Computed values

Q: What does WC give for a (100)-oriented surface of ordered Ta₀.₂₅Nb₀.₇₅S₂ (Cmmm) (thickness t = 12.7 Å)?
A: The density of states N(E) averaged over approximately EF ± 0.2 eV is 0.553 states/eV per atom.

Q: What does rev-vdW-DF2 give for a sheet of BN (Fmm2) (5 layers) (remark: doubtful)?
A: The electron affinity is 2.3 eV.
Measurements on BN (cubic, F-43m) find an electron affinity of -0.3 eV.

Task: estimate the PBE result for CdPbSeTe (P3m1).
Answer: theoretical Eg 0.5 eV

Task: estimate the PBEsol result for the (100) surface of monoclinic InGaO3 (C2/m) (12.7 Å film).
Answer: specific surface energy 0.5 J m⁻²

Task: estimate the LDA result for In3GaSe2S2 (P3m1) (remark: doubtful: it includes the strain energy of another functional's geometry).
Answer: E_form -0.6 eV/atom

Task: estimate the PBEsol result for a (001)-oriented surface of tungsten gallium sulfide W₄GaS₈ (F4̄3m) (thickness t = 9.8 Å).
Answer: work function 4.6 eV

Task: estimate the PBE result for rhombohedral elemental bismuth (R3̄m) (remark: doubtful).
Answer: density of states N(E) averaged over approximately EF ± 0.4 eV 0.188 states/eV per atom

Q: What does SCAN give for a neutral Si vacancy (site 4 of 5) in GeSi5 (P3m1) (24-atom cell, Ge-rich) (remark: doubtful: it includes the strain energy of another functional's geometry)?
A: The defect formation enthalpy ΔHf is 3.7 eV.